formula; case; method; remark; result
thermal atomic layer deposition of molybdenum on Mo(111) from Mo(ethylbenzene)2 with CH3OH as the co-reactant; doses: 10 Pa for 2 s then 100 Pa for 10 s, with 5 s purges, PhEt: ethylbenzene; a mean-field microkinetic model on RPBE//rev-vdW-DF2 (worse than guessing on published processes); "this model missed its lab check; the precursor already loosens a ligand as it lands; the model has no sink for the precursor's carbon, so any that stays limits growth; no growth of Mo, with solid Mo2C favoured; that may be false, as this functional puts deposition too far uphill"; "net number of Mo atoms deposited per unit area per cycle at 100 °C 0.00 atoms/nm²; net number of Mo atoms deposited per unit area per cycle at 200 °C 0.00 atoms/nm²; net number of Mo atoms deposited per unit area per cycle at 300 °C 0.00 atoms/nm²; net number of Mo atoms deposited per unit area per cycle at 400 °C 0.0092 atoms/nm²"
thermal ALD of Mo5Si3 on Si-terminated Mo5Si3(110) from Mo((CH3)3CN)2(N(CH3)2)2, then Si3H8; doses: 10 Pa for 2 s then 100 Pa for 10 s, with 5 s purges; a mean-field microkinetic model on optB88-vdW//rev-vdW-DF2 (worse than guessing on published processes); "this model missed its lab check; growth from the precursor alone may be false; the model has no sink for the precursor's carbon, so any that stays limits growth; saturation is unsure, as dense layers rebuild the surface; no growth of Mo5Si3, with solid Si3N4 favoured; that may be false, as this functional puts deposition too far uphill"; "net number of Mo atoms deposited per unit area per cycle at 400 °C 0.00 atoms/nm²; net number of Si atoms deposited per unit area per cycle at 400 °C 0.00 atoms/nm²"